[r²SCAN] Y3NiAg (space group C2/m): Y 4d PDOS at E_F (states/eV/Y atom) = 1.05, Ni 3d PDOS at E_F (states/eV/Ni atom) = 0.32, Ag 4d PDOS at E_F (states/eV/Ag atom) = 0.054
[r²SCAN] Rh₆SrSb₃As (space group P-6m2): Sr 4d PDOS at E_F (states/eV/Sr atom) = 0.24, Rh 4d PDOS at E_F (states/eV/Rh atom) = 0.71, Sb 5s PDOS at E_F (states/eV/Sb atom) = 0.035, Sb 5p PDOS at E_F (states/eV/Sb atom) = 0.32, As 4s PDOS at E_F (states/eV/As atom) = 0.012, As 4p PDOS at E_F (states/eV/As atom) = 0.31
[r²SCAN] Ni₂Y₇S₂ (space group Imm2): Y 4d PDOS at E_F (states/eV/Y atom) = 0.74, Ni 3d PDOS at E_F (states/eV/Ni atom) = 0.28, S 3p PDOS at E_F (states/eV/S atom) = 0.049
[r²SCAN] Zn₈Mg₃Sr₃ (space group Immm): Sr 4d PDOS at E_F (states/eV/Sr atom) = 0.79, Zn 3d PDOS at E_F (states/eV/Zn atom) = 0.005
[r²SCAN] Zn₂Rh₅NbY₂ (space group P4/mbm): Y 4d PDOS at E_F (states/eV/Y atom) = 0.31, Nb 4d PDOS at E_F (states/eV/Nb atom) = 0.43, Rh 4d PDOS at E_F (states/eV/Rh atom) = 0.31, Zn 3d PDOS at E_F (states/eV/Zn atom) = 0.010
[r²SCAN] Al₄Ga₃AgLa₂ (space group P-4m2): La 5d PDOS at E_F (states/eV/La atom) = 0.36, La 4f PDOS at E_F (states/eV/La atom) = 0.082, Ag 4d PDOS at E_F (states/eV/Ag atom) = 0.027, Ga 4s PDOS at E_F (states/eV/Ga atom) = 0.031, Ga 4p PDOS at E_F (states/eV/Ga atom) = 0.17, Al 3p PDOS at E_F (states/eV/Al atom) = 0.12
[r²SCAN] GaZn₄ (space group R-3m): Zn 3d PDOS at E_F (states/eV/Zn atom) = 0.009, Ga 4s PDOS at E_F (states/eV/Ga atom) = 0.092, Ga 4p PDOS at E_F (states/eV/Ga atom) = 0.30
[r²SCAN] Y2Co2Ga (space group Immm): Y 4d PDOS at E_F (states/eV/Y atom) = 0.33, Co 3d PDOS at E_F (states/eV/Co atom) = 0.27, Ga 4s PDOS at E_F (states/eV/Ga atom) = 0.014, Ga 4p PDOS at E_F (states/eV/Ga atom) = 0.33
[r²SCAN] NiRh4Ir5 (space group P4/mmm): Ni 3d PDOS at E_F (states/eV/Ni atom) = 1.04, Rh 4d PDOS at E_F (states/eV/Rh atom) = 0.99, Ir 5d PDOS at E_F (states/eV/Ir atom) = 1.02
[r²SCAN] In₂Ni₉Mn (space group P4/mmm): Mn 3d PDOS at E_F (states/eV/Mn atom) = 0.36, Ni 3d PDOS at E_F (states/eV/Ni atom) = 0.64, In 5s PDOS at E_F (states/eV/In atom) = 0.12, In 5p PDOS at E_F (states/eV/In atom) = 0.18
[r²SCAN] MgPd3Sn3 (space group R-3): Pd 4d PDOS at E_F (states/eV/Pd atom) = 0.15, Sn 5s PDOS at E_F (states/eV/Sn atom) = 0.046, Sn 5p PDOS at E_F (states/eV/Sn atom) = 0.32
[r²SCAN] In₆Co₅ (space group Immm): Co 3d PDOS at E_F (states/eV/Co atom) = 0.65, In 5s PDOS at E_F (states/eV/In atom) = 0.019, In 5p PDOS at E_F (states/eV/In atom) = 0.14
[r²SCAN] PdTi4S8 (space group C2/m): Pd 4d PDOS at E_F (states/eV/Pd atom) = 0.37, Ti 3d PDOS at E_F (states/eV/Ti atom) = 0.34, S 3p PDOS at E_F (states/eV/S atom) = 0.085
[r²SCAN+rVV10] La₂PI₂ (space group P-3m1): La 5d PDOS at E_F (states/eV/La atom) = 0.70, La 4f PDOS at E_F (states/eV/La atom) = 0.085, P 3p PDOS at E_F (states/eV/P atom) = 0.046, I 5p PDOS at E_F (states/eV/I atom) = 0.047
[r²SCAN] AuBa (space group Pnma): Ba 5d PDOS at E_F (states/eV/Ba atom) = 0.85, Au 5d PDOS at E_F (states/eV/Au atom) = 0.032
[r²SCAN] Sc5MgIr6 (space group Immm): Sc 3d PDOS at E_F (states/eV/Sc atom) = 0.22, Ir 5d PDOS at E_F (states/eV/Ir atom) = 0.14
[r²SCAN] CuLaSrGe₃ (space group Fmmm): Sr 4d PDOS at E_F (states/eV/Sr atom) = 0.63, La 5d PDOS at E_F (states/eV/La atom) = 0.87, La 4f PDOS at E_F (states/eV/La atom) = 0.11, Cu 3d PDOS at E_F (states/eV/Cu atom) = 0.094, Ge 4s PDOS at E_F (states/eV/Ge atom) = 0.015, Ge 4p PDOS at E_F (states/eV/Ge atom) = 0.24
[r²SCAN] Y₆CSe₅ (space group C2/m): Y 4d PDOS at E_F (states/eV/Y atom) = 0.70, C 2p PDOS at E_F (states/eV/C atom) = 0.054, Se 4p PDOS at E_F (states/eV/Se atom) = 0.064
[r²SCAN] ThCr2Si2-type Ni₂KSe₂: Ni 3d PDOS at E_F (states/eV/Ni atom) = 0.77, Se 4p PDOS at E_F (states/eV/Se atom) = 0.51
[r²SCAN] CoMnY (space group Imma): Y 4d PDOS at E_F (states/eV/Y atom) = 0.56, Mn 3d PDOS at E_F (states/eV/Mn atom) = 0.52, Co 3d PDOS at E_F (states/eV/Co atom) = 0.45
[r²SCAN] Mg2RhCu2 (space group R-3m): Rh 4d PDOS at E_F (states/eV/Rh atom) = 0.44, Cu 3d PDOS at E_F (states/eV/Cu atom) = 0.094
[r²SCAN] FeMo₃Ta₆ (space group P2₁/m): Ta 5d PDOS at E_F (states/eV/Ta atom) = 0.53, Mo 4d PDOS at E_F (states/eV/Mo atom) = 0.50, Fe 3d PDOS at E_F (states/eV/Fe atom) = 0.70
[r²SCAN] ZnCoZr₂ (space group Amm2): Zr 4d PDOS at E_F (states/eV/Zr atom) = 1.12, Co 3d PDOS at E_F (states/eV/Co atom) = 0.56, Zn 3d PDOS at E_F (states/eV/Zn atom) = 0.030
[r²SCAN] In₂Eu (space group P6₃/mmc): Eu 5d PDOS at E_F (states/eV/Eu atom) = 0.15, Eu 4f PDOS at E_F (states/eV/Eu atom) = 0.15, In 5s PDOS at E_F (states/eV/In atom) = 0.006, In 5p PDOS at E_F (states/eV/In atom) = 0.068
[r²SCAN] FeMnMo (space group R-3m): Mo 4d PDOS at E_F (states/eV/Mo atom) = 0.78, Mn 3d PDOS at E_F (states/eV/Mn atom) = 0.61, Fe 3d PDOS at E_F (states/eV/Fe atom) = 0.92
[r²SCAN] InAu₁₀Ca (space group Pmmm): Ca 3d PDOS at E_F (states/eV/Ca atom) = 0.24, Au 5d PDOS at E_F (states/eV/Au atom) = 0.098, In 5s PDOS at E_F (states/eV/In atom) = 0.12, In 5p PDOS at E_F (states/eV/In atom) = 0.78
[r²SCAN] Mg5Au3 (space group I4/mcm): Au 5d PDOS at E_F (states/eV/Au atom) = 0.034
[r²SCAN] NbV2Ir (space group P42/mmc): Nb 4d PDOS at E_F (states/eV/Nb atom) = 0.42, V 3d PDOS at E_F (states/eV/V atom) = 0.67, Ir 5d PDOS at E_F (states/eV/Ir atom) = 0.25
[r²SCAN] HoCu4In (space group F-43m): Ho 5d PDOS at E_F (states/eV/Ho atom) = 0.083, Cu 3d PDOS at E_F (states/eV/Cu atom) = 0.015, In 5s PDOS at E_F (states/eV/In atom) = 0.00, In 5p PDOS at E_F (states/eV/In atom) = 0.12
[r²SCAN] ScPdAl (space group Pnma): Sc 3d PDOS at E_F (states/eV/Sc atom) = 0.64, Pd 4d PDOS at E_F (states/eV/Pd atom) = 0.12, Al 3p PDOS at E_F (states/eV/Al atom) = 0.38
[r²SCAN] Al₆Pt₃Ca (space group P2₁/m): Ca 3d PDOS at E_F (states/eV/Ca atom) = 0.32, Pt 5d PDOS at E_F (states/eV/Pt atom) = 0.13, Al 3p PDOS at E_F (states/eV/Al atom) = 0.26
[r²SCAN] Ni3Se4 (space group P-1): Ni 3d PDOS at E_F (states/eV/Ni atom) = 0.38, Se 4p PDOS at E_F (states/eV/Se atom) = 0.32